Simulation summary

[PET-OMat-S (machine-learned potential)] Ag4CuNiSn2 [Pm], +1% [100] uniaxial strain: E(ε) − E(0) = 0.188 meV/atom, applied uniaxial stress (σ > 0 for tension) = 0.336 GPa
[MACE-MPA-0 (machine-learned potential)] Ni2GeO4 [Fd-3m], -1.5% uniaxial strain along [110]: E(ε) − E(0) = 1.700 meV/atom, applied uniaxial stress (σ > 0 for tension) = -3.521 GPa
[PET-OMat-S (machine-learned potential)] ZrTaNi2Ge4 [P4mm], [001], [100] shear strain component = +1.2%: E(ε) − E(0) = 0.620 meV/atom, shear stress = 1.062 GPa
[SevenNet-l3i5+D3(BJ) (machine-learned potential)] Ca2NbN3 [C2/c], -1% equibiaxial strain in (010): E(ε) − E(0) = 1.479 meV/atom, mean in-plane stress (negative in compression) = -1.544 GPa
[DFT (r2SCAN)] Hf3CdC2 [P6_3/mmc], +2.4% equibiaxial strain in (11-20) (remark: doubtful): E(ε) − E(0) = 17.10 meV/atom
[MACE-MPA-0 (machine-learned potential)] KTlInTiCl6 [R3], (11-20) plane strained biaxially by +2%, remaining dimensions unchanged: E(ε) − E(0) = 2.645 meV/atom, mean in-plane stress (negative in compression) = 0.617 GPa
[PET-MAD-S 1.6 (machine-learned potential)] SrCu2O3 [Pmmn], +1.6% biaxial strain in the (010) plane: E(ε) − E(0) = 3.393 meV/atom, mean in-plane stress (negative in compression) = 2.509 GPa
[Stillinger-Weber (force field)] Cd4Zn4Se7Te [Pmm2], +4.5% shear strain between [001] and [100]: E(ε) − E(0) = 5.311 meV/atom, shear stress = 1.481 GPa
[MACE-MPA-0 (machine-learned potential)] LaOsAl4 [Pmma], +1.2% equibiaxial strain in (010): E(ε) − E(0) = 2.644 meV/atom, mean in-plane stress (negative in compression) = 1.792 GPa
[DFT (PBEsol)] MnSn2 [I4/mcm], +2.4% [001] uniaxial strain: E(ε) − E(0) = 5.515 meV/atom, applied uniaxial stress (σ > 0 for tension) = 3.793 GPa
[SevenNet-0 (machine-learned potential)] Hf5ZrSn2Ge [Amm2], +2.4% [010] uniaxial strain: E(ε) − E(0) = 2.235 meV/atom, applied uniaxial stress (σ > 0 for tension) = 1.433 GPa
[PET-MAD-S 1.6+D3(BJ) (machine-learned potential)] Ca5MgTe5S [Cm], +1.5% equibiaxial strain in (100): E(ε) − E(0) = 3.237 meV/atom, mean in-plane stress (negative in compression) = 1.172 GPa
[PET-OMat-S (machine-learned potential)] SrCu2O2 [I4_1/amd], (001) plane strained biaxially by +2%, remaining dimensions unchanged: E(ε) − E(0) = 4.784 meV/atom, mean in-plane stress (negative in compression) = 2.467 GPa
[PET-OMAD-S (machine-learned potential)] ordered Zr0.8Ti0.2Mg [P4/mmm], -1% equibiaxial strain in (001): E(ε) − E(0) = 0.336 meV/atom, mean in-plane stress (negative in compression) = -0.232 GPa
[PET-MAD-S 1.6 (machine-learned potential)] TaAsP [P2/c], +0.8% [010] uniaxial strain: E(ε) − E(0) = 0.512 meV/atom, applied uniaxial stress (σ > 0 for tension) = 1.203 GPa
[DFT (r2SCAN)] β-Li3TaO4, -3% [100] uniaxial strain: E(ε) − E(0) = 2.964 meV/atom, applied uniaxial stress (σ > 0 for tension) = -2.996 GPa
[DFT (PBEsol)] ordered Ga0.2Al0.8N [I-4], +2% [110] uniaxial strain: E(ε) − E(0) = 3.173 meV/atom, applied uniaxial stress (σ > 0 for tension) = 4.880 GPa
[BEEF-vdW] TiTa2Ge6 [C222], +1.6% [001] uniaxial strain (remark: doubtful): E(ε) − E(0) = 3.836 meV/atom
[r2SCAN+D3(BJ)+SOC] In2W3O12 [Pbcn], -1.5% equibiaxial strain in (001): E(ε) − E(0) = 1.612 meV/atom, mean in-plane stress (negative in compression) = -0.956 GPa
[hybrid DFT (HSE06)] Sb4Te3 [R-3m], +5.4% shear strain between [11-20] and [0001]: E(ε) − E(0) = 7.688 meV/atom, shear stress = 1.371 GPa
[r2SCAN+rVV10] Hf4SnS4Se6 [P3m1], under uniaxial strain of +3% in the [1-100] direction, other dimensions fixed: E(ε) − E(0) = 8.592 meV/atom, applied uniaxial stress (σ > 0 for tension) = 3.790 GPa
[PET-OMat-S (machine-learned potential)] Sr2MgO2I2 [C2/m], +2% equibiaxial strain in (001): E(ε) − E(0) = 4.994 meV/atom, mean in-plane stress (negative in compression) = 1.524 GPa
[DFT (PBEsol)] WO3 [P-42_1m], under uniaxial strain of -2.4% in the [001] direction, other dimensions fixed: E(ε) − E(0) = 6.950 meV/atom, applied uniaxial stress (σ > 0 for tension) = -6.447 GPa
[PET-OMat-S (machine-learned potential)] Cs2PdS2 [Cmc2_1], -1.2% equibiaxial strain in (100): E(ε) − E(0) = 1.716 meV/atom, mean in-plane stress (negative in compression) = -0.753 GPa
[SG4] In3Ga3P2As4 [P3m1], +2.4% equibiaxial strain in (11-20): E(ε) − E(0) = 10.12 meV/atom, mean in-plane stress (negative in compression) = 2.891 GPa
[SevenNet-0 (machine-learned potential)] GeSi2 [P-3m1], +1.2% biaxial strain in the (0001) plane: E(ε) − E(0) = 2.676 meV/atom, mean in-plane stress (negative in compression) = 1.620 GPa
[PET-OMAD-S (machine-learned potential)] Sn2Ge5Te7 [R-3m], +2% [0001] uniaxial strain: E(ε) − E(0) = 1.461 meV/atom, applied uniaxial stress (σ > 0 for tension) = 0.874 GPa
[PET-OMat-S (machine-learned potential)] CoIn6 [P4/mmm], +1% [100] uniaxial strain: E(ε) − E(0) = 0.216 meV/atom, applied uniaxial stress (σ > 0 for tension) = 0.330 GPa
[MACE-MPA-0 (machine-learned potential)] Sr4Hf3O10 [I4/mmm], +0.5% equibiaxial strain in (110): E(ε) − E(0) = 0.615 meV/atom, mean in-plane stress (negative in compression) = 1.330 GPa
[Stillinger-Weber (force field)] ordered Cd0.25Hg0.75S [P-43m], (110) plane strained biaxially by +3%, remaining dimensions unchanged: E(ε) − E(0) = 20.69 meV/atom, mean in-plane stress (negative in compression) = 4.180 GPa
[PET-MAD-S 1.6 (machine-learned potential)] Pt5CuP [P4/mmm], -0.75% equibiaxial strain in (001): E(ε) − E(0) = 1.777 meV/atom, mean in-plane stress (negative in compression) = -2.595 GPa
[mBEEF] AuRhSe2 [P6_3/mmc], [0001], [11-20] shear strain component = +4.5%: E(ε) − E(0) = 2.359 meV/atom, shear stress = 0.757 GPa